Calculated properties

| formula | space group | theory | formation energy [eV/atom] |
|---|---|---|---|
| V2TiSiC4 | P3m1 | PBEsol | 0.03 |